{"formula": "Ru4Nb3C6", "sg": "R-3m", "xc": "SOGGA11", "enthalpy of formation [eV/atom]": -0.28}
{"formula": "Co5Ni3Fe2", "sg": "Amm2", "xc": "HSE06", "magnetic moment [μB/atom]": 1.77}
{"formula": "cubic Ca3GeO5", "sg": "P-43m", "xc": "MACE-MPA-0 (machine-learned potential)", "mean atomic volume [Å^3/atom]": 14.8}
{"formula": "BiAlO3", "sg": "R-3c", "xc": "HSE06", "calculated minimum direct band gap [eV]": 3.725}